Simulation summary

| compound | symmetry | system | functional | remark | result |
|---|---|---|---|---|---|
| amorphous Al₂O₃ with 7.2×10¹⁴ OH/cm² | - | reaction [C6H6N]* + WCl5 → Cl* + [C6H6N]WCl4 at a full inhibitor layer of aniline (bound by aniline + OH* → C6H6N* + H2O; 4.5 per nm²), 10 Pa gas pressure, 1.11 nm² cell | transition-state theory on HSE06-D3(BJ)//r²SCAN+rVV10 | not checked against measurements; its electronic state is in doubt; one patch of a glass that a learned potential made; the slab has a lower form; the top may be a constrained point on the way into the layer; with estimated vibrations | k_B T² d ln k/dT for the reaction from the adsorbed state at 400 °C 2.45 eV; log10 k_fwd (k_fwd in s⁻¹, adsorbed reactant) at 400 °C -6.5 |
| Si₃₆O₇₅H₆ model of amorphous SiO₂ with a 1:6 OH-to-Si ratio | - | one Ar atom, single-cell bottleneck in a ring containing 12 silicon and 12 oxygen atoms, center-to-nearest-atom distance 2.28 Å in the pristine glass, closest approach 2.77 Å between Ar and O, evaluated at the transition state | r²SCAN+rVV10 | the glass is a bond-switching model | Bader topological charge of Ar -0.01 e; displacement of the most displaced atom of the amorphous host 0.94 angstrom; strain energy of the glass network 0.31 eV |
| single Ca interstitial in bond-switching amorphous SiO₂ of ordinary density | - | lowest-energy site per supercell, averaged over supercells | DFT (r2SCAN) | not checked against measurements; the glass is a bond-switching model | (+2/0) CTL above the VBM 3.84 eV |
| clean Mo(110) surface | - | B atom (bonded to 3 F, and to 3 Mo of the surface) of intact adsorbed BF3, adsorption density 0.89 nm⁻² | r²SCAN on r²SCAN+rVV10 geometries | - | Q_Bader of B (ground state) 1.69 e; Bader charge on core-ionised B, counting the hole's positive charge 1.35 e; Bader electron gain ΔN of the adsorbate in response to core ionization (overestimates the transferred charge) 0.81 |
| InGaZnO₄ | P2/m, monoclinic | Re_Ga center, ordered cation sublattice, most stable configuration taken separately for each charge state | hybrid DFT (HSE06) | not checked against measurements | (+3/+2) CTL above the VBM 1.16 eV; pressure coefficient of the energy separation from the VBM up to the (+3/+2) level -33 meV/GPa; d[E_C − ε(+3/+2)]/dP 56 meV/GPa |
| elementary step Al(CH₃CH(CH₂)CH₃)2* + RhCl(PF₃)₂* → Al(CH₃CH(CH₂)CH₃)2Cl* + Rh(PF₃)₂* on RhAl(110) with mixed Al/Rh termination | - | - | harmonic transition-state theory on optB88-vdW//rev-vdW-DF2 | the same calculation in rev-vdW-DF2 missed its lab check on barriers; no saddle, as the path falls straight to the products | log10 of the forward reaction rate per site in s⁻¹ at unit coverages and 200 °C 11.6; log10 of the forward reaction rate per site in s⁻¹ at unit coverages and 300 °C 11.9; log10 of the forward reaction rate per site in s⁻¹ at unit coverages and 400 °C 12.1 |
| 4H-SiC (space group P6₃mc) with 1.56% of the Si atoms replaced by As (7.6×10²⁰ cm⁻³) | - | neutral dopants periodically arranged on quasi-cubic sites (4 C neighbors, symmetry 3m), undoped lattice constants from r2SCAN, SOC omitted | HSE06 on r²SCAN geometries | this method missed its lab check; another form is close in energy, and other methods may prefer it | optical mass m_opt of the unperturbed host bands filled to the same electron concentration 0.412 m_e; bare plasma frequency ω_p of the pristine host under rigid-band n-type doping to the same carrier density 1.59 eV |
| neodymium-doped AlN, hexagonal BN-like polymorph with planarity enforced, 25% cation-site doping | - | zero pressure, one Al₃₆Nd₁₂N₄₈ SQS | r²SCAN+rVV10 | - | volume/cation 24.22 Å^3; ratio of lattice constants c/a 1.303 |
| wurtzite-structure AlN containing 12.5 at.% indium and 12.5 at.% gadolinium relative to total cations | - | zero pressure, one Al₃₆In₆Gd₆N₄₈ SQS | DFT (PBEsol) | not checked against measurements | lattice parameter a 3.251 angstrom; c-axis lattice constant 5.170 angstrom |
| SiH₂(OH)-SiH₂OH + HO₂⁻ reaction in water (Si–Si bond oxidation, silicon cluster model) | - | 1 M etchant, +3 explicit H2O, multi-step oxidation | r²SCAN-D4/SMD//B3LYP-D4 | this method missed its lab check; the change with temperature is unreliable | base-10 logarithm of the per-bond Eyring rate in s⁻¹ at 80 °C and an etchant concentration of 1 mol L⁻¹ 8.3 |
| isolated system of one neutral strontium atom and one neutral hafnium atom | - | spin treatment: unrestricted, state: lowest found | scalar-relativistic MP2 | unlike r2SCAN's | number of unpaired electrons (n_α − n_β) at r = 1.2 Å 0.00; number of unpaired electrons (n_α − n_β) at r = 1.8 Å 0.00; number of unpaired electrons (n_α − n_β) at r = 2 Å 2 |
| F-covered Al(111) at a coverage of 10.9 F atoms/nm², starting from the clean surface | - | 0.83 nm² surface cell | r²SCAN+rVV10 | a rebuilt layer, which a real surface needn't reach | average Bader effective charge of introduced F bonded to 2 Al, at least one at a height exceeding 0.6 Å above that F -0.95 e; average F-Al bond length for added F bonded to 2 Al (at least one of them more than 0.6 Å above the F) 1.838 angstrom |
| amorphous SiO2 with 4.1 OH per nm² | - | reaction O-H* + O-Zr(NMe2)3* → (O)2Zr(NMe2)2* + HNMe2 (later ligand exchange; following O-H* + Zr(NMe2)4 → O-Zr(NMe2)3* + HNMe2; the grafted Zr is bonded to one O of the surface), 1.45 nm² cell | r²SCAN+rVV10 | this method missed its lab check on barriers; may be largely strain; one patch of a glass that a learned potential made; other bonds change too | reverse activation energy from the adsorbed products 1.86 eV; E_a,overall incl. desorption (largest energy increase from any state to a later one) 0.70 eV |
| gas-phase reaction Al(iPr)3 + NH3 → Al(iPr)2(NH2) + C3H8 | - | - | CCSD(T)//PBE0-D3(BJ) | not checked against measurements; the barrier from the reactants' complex may be much higher | single-step enthalpy of the transition state relative to separated reactants at 298 K 2.6 kJ mol⁻¹ |
| one Pt atom on suspended single-layer 1H-MoS₂ with a vacancy cluster of one Mo plus its six nearest-neighbour S atoms | - | - | r²SCAN+rVV10 | not checked against measurements; the empty opening is metastable; the atom falls into the opening, which then holds it; leaving the opening costs more | trans-sheet penetration energy barrier measured from the as-landed position 0.00 eV |
| single adsorbed tungsten atom on (100)-oriented copper strained 1.5% in biaxial tension | - | - | transition-state theory on r²SCAN+rVV10 | not checked against measurements; functionals disagree on its spin | site-to-site jump frequency per path along the easiest direction at 25 °C 3.4 s⁻¹; site-to-site jump frequency per path along the easiest direction at 100 °C 810 s⁻¹; site-to-site jump frequency per path along the easiest direction at 250 °C 420000 s⁻¹; site-to-site jump frequency per path along the easiest direction at 400 °C 1.4e+07 s⁻¹ |